{"compound": "Rb2Ga2As2O", "space_group": "C2/m", "method": "HSE06", "remark": "doubtful: it includes the strain energy of another functional's geometry", "formation energy [eV per atom]": -0.92}
{"compound": "Hf₅Te₄(101) surface", "space_group": "#87", "system": "t_film = 10.5 Å", "method": "r2SCAN+D3(BJ)", "workfunction [eV]": 3.65}